Formula; Symmetry; Case; Functional; Remark; Result
monoclinic divanadium pentoxide (V₂O₅); Cc, monoclinic; lithium interstitial; DFT-HSE06; further charges may be stable; "charge-state transition level (+1/0) referenced to the VBM 2.34 eV; charge-state transition level (+1/0) under the CBM 0.63 eV"
tetragonal LaAgOTe; P4/nmm, tetragonal; tellurium vacancy defect; DFT-HSE06; -; "charge-state transition level (+2/0) referenced to the VBM 0.54 eV; charge-state transition level (+2/0) under the CBM 1.85 eV; charge-state transition level (0/−1) referenced to the VBM 1.82 eV; charge-state transition level (0/−1) under the CBM 0.58 eV"